Simulation summary

When a Zn atom (neighbours O at 1.79, 1.84 and 2.07 Å; nearest metal In at 2.94 Å; 2.11 Å from the defect) at an O vacancy (charge +2; the missing O was bonded to 1 In, 1 Ga and 1 Zn; nearest metals Zn at 2.1 Å, In at 2.5 Å, Ga at 3.0 Å, Ga at 3.1 Å and Ga at 3.5 Å) in amorphous InGaZnO4 generated with a cooling rate of 270 K/ps is calculated with r²SCAN ΔSCF (remark: not checked against measurements; a learned potential made the glass; without the cell's charged background, about 0.2 eV higher per unit of positive charge), the XPS chemical shift ΔEb of the Zn 2p level relative to its mean in the defect-free film is 0.91 eV.
When a Zn atom (neighbours O at 1.96, 1.98, 2.03 and 2.43 Å; H at 1.68 Å; nearest metal Ga at 2.72 Å; 1.68 Å from the defect) at interstitial H (charge -1; as H on metal; nearest metals Zn at 1.7 Å, Ga at 1.7 Å, Zn at 2.9 Å, Zn at 3.0 Å and In at 3.3 Å) in amorphous indium gallium zinc oxide with an atomic ratio of In:Ga:Zn = 1:1:2 is calculated with LAK ΔSCF on r²SCAN geometries (remark: not checked against measurements; a learned potential made the glass; usually not the lowest form at this charge; includes a lasting rearrangement of the glass; without the cell's charged background, about 0.2 eV higher per unit of positive charge), the XPS chemical shift ΔEb of the Zn 2p level relative to its mean in the defect-free film is 0.00 eV.
We ran LAK ΔSCF on r²SCAN geometries on a Zn atom (neighbours O at 1.94, 1.98 and 2.04 Å; H at 1.72 Å; nearest metal Zn at 2.60 Å; 1.72 Å from the defect) at interstitial H (charge -1; as H on metal; nearest metals Zn at 1.7 Å, Zn at 1.8 Å, Zn at 2.5 Å, Zn at 2.6 Å and Zn at 3.0 Å) in amorphous In-Zn oxide (In:Zn = 1:3) (remark: not checked against measurements; a learned potential made the glass; usually not the lowest form at this charge; includes a lasting rearrangement of the glass; without the cell's charged background, about 0.2 eV higher per unit of positive charge) and found that its XPS chemical shift ΔEb of the Zn 2p level relative to its mean in the defect-free film is 0.27 eV.
We ran r²SCAN ΔSCF on a Zn atom (neighbours O at 1.91, 1.97, 2.01 and 2.07 Å; nearest metal Zn at 3.07 Å) in amorphous In-Ga-Zn oxide (In:Ga:Zn = 5:1:3) (defect-free, quenched sample 4) (remark: not checked against measurements; a learned potential made the glass) and found that its XPS chemical shift ΔEb of the Zn 2p level relative to its mean in the defect-free film is -0.24 eV.
When Zn on Al's site next to a vacancy of N in wurtzite AlN in P63mc (charge 0, atom: Zn with 3 N at 2.02 Å, part of the defect) is calculated with r²SCAN ΔSCF (remark: such values missed their lab check, which had only other elements), the Zn 2p core-level shift with respect to Zn_Al in the -1 charge state is 1.00 eV, the initial-state term of ΔEB(Zn 2p) (reference: Zn on the Al site, defect charge -1) is 1.34 eV and the Zn 2p XPS shift due to final-state effects (referenced to zinc substituting for aluminum in the -1 charge state) is -0.34 eV.
When the vacancy-N pair (V_{O}–N_{O}) in ZnO (charge -1, atom: Zn with 1 N at 1.91 Å and 2 O at 2.02 Å, 1.8 Å from the defect) is calculated with HSE06 ΔSCF on r²SCAN geometries (remark: such values missed their lab check, which had only other elements), the Zn 2p core-electron binding energy shift (ΔCEBE) relative to the pristine lattice is -0.57 eV.
When a Zn atom (neighbours O at 1.96, 1.97 and 1.98 Å; H at 1.69 Å; nearest metal Ga at 3.27 Å; 1.69 Å from the defect) at interstitial H (charge -1; as H on metal; nearest metals Zn at 1.7 Å, Zn at 2.1 Å, Ga at 2.5 Å, In at 3.2 Å and Zn at 3.4 Å) in amorphous indium gallium zinc oxide with an atomic ratio of In:Ga:Zn = 1:3:2 is calculated with r²SCAN ΔSCF (remark: not checked against measurements; a learned potential made the glass; usually not the lowest form at this charge; without the cell's charged background, about 0.2 eV higher per unit of positive charge), the XPS chemical shift ΔEb of the Zn 2p level relative to its mean in the defect-free film is -0.42 eV.
We ran r²SCAN ΔSCF on a metal with a share of the trapped electrons at an O vacancy (charge 0) in amorphous indium gallium zinc oxide with an atomic ratio of In:Ga:Zn = 1:3:6 (remark: not checked against measurements; a learned potential made the glass; some sites include a lasting rearrangement of the glass) and found that its Zn 2p core-level shift (CLS) averaged over 8 Zn sites and referenced to the mean Zn binding energy in the defect-free film is 0.15 eV, its Zn 2p binding energy minus its mean value in the defect-free film (minimum over 8 Zn sites) is -0.16 eV, its Eb(Zn 2p, highest of 8 Zn sites) − Eb(Zn 2p, defect-free film mean) is 0.37 eV and its Zn 2p ΔBE spread (1σ over the 8 selected sites that are Zn) is 0.20 eV.
When a Zn atom (neighbours O at 2.00, 2.00, 2.02, 2.05 and 2.44 Å; nearest metal Zn at 2.90 Å; 2.25 Å from the defect) at an O vacancy (charge +2; the missing O was bonded to 2 In and 2 Zn; nearest metals Zn at 2.3 Å, In at 2.4 Å, Zn at 2.5 Å, In at 2.6 Å and Zn at 3.0 Å) in amorphous indium gallium zinc oxide with an atomic ratio of In:Ga:Zn = 5:1:6 is calculated with LAK ΔSCF on r²SCAN geometries (remark: not checked against measurements; a learned potential made the glass; without the cell's charged background, about 0.2 eV higher per unit of positive charge), the XPS chemical shift ΔEb of the Zn 2p level relative to its mean in the defect-free film is 0.45 eV.
We ran r²SCAN ΔSCF on a Zn atom (with a share of the trapped electrons; neighbours O at 1.98, 2.01 and 2.09 Å; nearest metal Zn at 2.57 Å; 4.43 Å from the defect) at interstitial H (charge -1; as a hydroxyl; nearest metals Zn at 2.5 Å, Zn at 2.5 Å, Zn at 2.5 Å, Zn at 2.6 Å and Zn at 3.1 Å) in amorphous indium gallium zinc oxide with an atomic ratio of In:Ga:Zn = 1:1:4 (remark: not checked against measurements; a learned potential made the glass; metals trap two of the electrons, and in HSE06 such forms are almost never as stable as charge +1; without the cell's charged background, about 0.2 eV higher per unit of positive charge) and found that its XPS chemical shift ΔEb of the Zn 2p level relative to its mean in the defect-free film is 0.06 eV.
We ran LAK ΔSCF on r²SCAN geometries on a Zn atom (neighbours O at 1.86, 1.96, 2.05, 2.21 and 2.31 Å; nearest metal Ga at 2.84 Å) in amorphous In-Ga-Zn oxide (In:Ga:Zn = 1:2:1) (defect-free, quenched sample 1) (remark: not checked against measurements; a learned potential made the glass) and found that its XPS chemical shift ΔEb of the Zn 2p level relative to its mean in the defect-free film is -0.15 eV.